- Ta13Nb3 [Amm2], neutral Ta vacancy (site 2 of 7), 32-atom cell: HISS (remark: doubtful) near-Fermi-level density of states (DOS, window half-width ≈ 0.4 eV) 0.927 states/eV per atom
- SnPtS3Te [P3m1], P substituting for S (site 2 of 3), 1 in 12: mBEEF near-Fermi-level density of states (DOS, window half-width ≈ 0.4 eV) 0.293 states/eV per atom
- Li4Fe3CoO8 [C2/m], point defect v_O^{×} (site 2 of 3), supercell of 32 atoms: hybrid DFT (HSE06) (remark: doubtful: the cells may be in different spin or electronic states, so their differences needn't come from the stated change) near-Fermi-level density of states (DOS, window half-width ≈ 0.4 eV) 0.003 states/eV per atom, total spin magnetic moment of the cell 14 μ_B, largest atomic spin magnetic moment 3.646 μ_B
- WP2 [Cmc21], Mg substituting for W, 1 in 12: SOGGA near-Fermi-level density of states (DOS, window half-width ≈ 0.4 eV) 0.231 states/eV per atom